First-principles data

## Pb5S5SnTe (P3m1)
HSE06 hybrid DFT results
calculated smallest direct gap: 0.858 eV

## Ag2GeMgS4 (I-4), at the lattice parameters of MgAg2SnS4
HSE06 hybrid DFT results
calculated smallest direct gap: 2.321 eV